When a neutral zinc vacancy defect (site 4 of 4) in Zn2HgTe3 (Pm, monoclinic) (24 atoms per supercell) is calculated with HSE, the calculated widest gap near the Fermi level is 1.181 eV and the calculated gap between filled and empty levels is 0.000 eV. When the neutral silicon self-interstitial in Ge9Si5 (Cm, monoclinic) (42 atoms per supercell) is calculated with GFN1-xTB (tight binding), the calculated widest gap near the Fermi level is 0.408 eV and the calculated gap between filled and empty levels is 0.000 eV.